Computed values

LDA predicts that Mg3ZnZr4Rh4 (I4mm) (remark: doubtful: it includes the strain energy of another functional's geometry) has an enthalpy of mixing ΔH_mix from the P4/nmm end members MgZrRh and ZnZrRh of -0.681 meV per atom.